{"compound": "TiCrH(110) slab", "space_group": "No. 38", "system": "6.2 Å thick", "method": "MACE-MPA-0 (machine-learned potential)", "surface energy per unit area [J/m^2]": 1.93}
{"compound": "Ge2Si3(100) slab", "space_group": "No. 12", "system": "H-passivated thin film, t = 9.8 Å", "method": "SevenNet-0 (machine-learned potential)", "γ (relative to bulk and molecular H2) [J/m^2]": 0.130}
{"compound": "CdIn2SeS3", "space_group": "P1", "method": "rSCAN", "calculated band-gap energy [eV]": 1.78}
{"compound": "V2ClF2Br3", "system": "sheet", "method": "r²SCAN+rVV10", "remark": "doubtful", "electron affinity χ [eV]": 6.12}
{"compound": "TaMoN2", "space_group": "No. 164", "system": "Mn substituting for Mo (Mn_Mo), 1/9 substitution", "method": "SevenNet-0 (machine-learned potential)", "ΔE_sub [eV]": 0.64}
{"compound": "CdZnSeTe", "space_group": "No. 156", "method": "PBE", "lattice constant a [Å]": 4.353, "cell length c [Å]": 14.38}
{"compound": "WTiTe3Se", "system": "ultrathin sheet", "method": "r²SCAN", "remark": "doubtful: it includes the strain energy of another functional's geometry", "formation energy [eV/atom]": -0.45}
{"compound": "chalcopyrite ZnGeP2", "space_group": "I-42d", "system": "(110) surface, 3.8 Å film", "method": "LDA", "remark": "doubtful: it includes the strain energy of another functional's geometry", "surface energy per unit area [J/m^2]": 0.86}